Au$_{2}$In$_{6}$Sn intermetallic in P$\bar{3}$m1 (P3m1 chemical order, 17% hetero-pairs) was studied in LAK (remark: doubtful: it includes the strain energy of another functional's geometry), where its energy measured from that of the P$\bar{3}$m1 ordering with an unlike-pair fraction of 33% equals -3.504 meV atom⁻¹. Pb$_{2}$GeSe$_{3}$ in P$\bar{3}$m1 (P$\bar{3}$m1 chemical order, 17% hetero-pairs) was studied in PET-MAD-S 1.6 (machine-learned potential), where its energy measured from that of the P$\bar{3}$m1 ordering with an unlike-pair fraction of 33% equals 1.202 meV atom⁻¹.